PBEsol run on ZnSiN2 (space group R3m, no. 160) finished: lattice constant a = 3.061 Å, lattice constant c = 15.47 Å, density = 4.818 g/cm³, mean distance to the nearest neighbour = 1.781 Å, shortest distance between two atoms = 1.658 Å
r2SCAN run on IrCo3Si4 (space group R3, no. 146), germanium substituting for silicon (next to 6 Co, 1 Ir and 6 Si), 25% Ge finished: lattice constant a = 6.379 Å, lattice constant c = 7.921 Å, mean distance from the doped site to its 13 nearest neighbours = 2.623 Å, change in volume per atom = 2.903 %
r2SCAN run on Y2O3 (space group P21/m) finished: lattice constant a = 9.101 Å, lattice constant b = 3.384 Å, lattice constant c = 9.282 Å, density = 5.471 g/cm³, mean distance to the nearest neighbour = 2.254 Å, β of the conventional cell = 106.5 °; vs lab value: Y2O3 (Ia-3): density = 5050 kg/m³ (298 K, theoretical or single-crystal density)
PBE run on Zn5S2Se2Te (space group R3m, no. 160) finished: lattice constant a = 4.032 Å, lattice constant c = 49.54 Å, density = 4.831 g/cm³, mean distance to the nearest neighbour = 2.425 Å, shortest distance between two atoms = 2.336 Å
PBE+D3(BJ) run on In3GaTe2Se2 (space group P3m1, no. 156), bismuth substituting for tellurium (site 1 of 2), 1 in 8 finished: lattice constant a = 4.092 Å, lattice constant c = 17.21 Å, mean distance from the doped site to its 3 nearest neighbours = 2.930 Å, change in volume per atom = -0.381 %
PBEsol run on GaAlO3 (space group Cm, no. 8), phosphorus substituting for oxygen (next to 1 Al and 2 Ga), 16.7% P finished: lattice constant a = 14.72 Å, lattice constant b = 2.898 Å, lattice constant c = 5.484 Å, mean distance from the doped site to its 3 nearest neighbours = 2.465 Å, change in volume per atom = 16.97 %
PBEsol run on AuCuSn2 (space group P-6m2, no. 187), bismuth substituting for tin (next to 6 Au), 1 in 16 finished: lattice constant a = 4.245 Å, lattice constant c = 10.54 Å, mean distance from the doped site to its 6 nearest neighbours = 2.917 Å, change in volume per atom = 0.895 %
PBE run on ordered Hf0.5Ti0.5Si (space group P21/m, no. 11) finished: lattice constant a = 5.143 Å, lattice constant b = 3.711 Å, lattice constant c = 6.754 Å
PBE run on IrTe2, (100) film, about 10 Å thick finished: lattice constant a = 4.063 Å, lattice constant b = 5.418 Å, mean distance to the nearest neighbour = 2.621 Å, height between the outermost atoms = 8.585 Å
PBEsol run on CdHgSSe (space group R3m), Sb substituting for Hg, under -3% of biaxial strain in the (0001) plane (on the ordered crystal's own axes), 1 in 7 finished: lattice constant a = 4.110 Å, lattice constant c = 21.83 Å, mean distance from the doped site to its 4 nearest neighbours = 2.670 Å, change in volume per atom = 2.466 %
PBEsol run on ZnS (space group Imm2, no. 44), under +0.75% of biaxial strain in the (110) plane finished: lattice constant a = 3.763 Å, lattice constant b = 3.818 Å, lattice constant c = 5.399 Å
rVV10 run on ordered PtS0.4Se1.6 (space group P1, no. 1), vanadium substituting for platinum (site 1 of 5), 1 in 10 finished: lattice constant a = 3.764 Å, lattice constant b = 5.218 Å, lattice constant c = 16.39 Å, mean distance from the doped site to its 6 nearest neighbours = 2.545 Å, change in volume per atom = 0.244 %
PBEsol run on Ga6P3AsSb2 (space group Pm) finished: lattice constant a = 7.000 Å, lattice constant b = 4.028 Å, lattice constant c = 9.854 Å
PBE run on MgO (space group Pm-3n), Li substituting for Mg, 1 in 12 finished: lattice constant a = 5.623 Å, mean distance from the doped site to its 4 nearest neighbours = 2.036 Å, change in volume per atom = -0.242 %
PBEsol run on ordered Ge0.5Si0.5O2 (space group P-421m, no. 113), aluminum substituting for germanium, 1 in 4 finished: lattice constant a = 4.297 Å, lattice constant c = 5.571 Å, mean distance from the doped site to its 6 nearest neighbours = 1.883 Å, change in volume per atom = -0.504 %
PBEsol run on GaAl3O6 (space group R-3) finished: lattice constant a = 4.848 Å, lattice constant c = 13.91 Å, density = 4.342 g/cm³, mean distance to the nearest neighbour = 1.866 Å, shortest distance between two atoms = 1.842 Å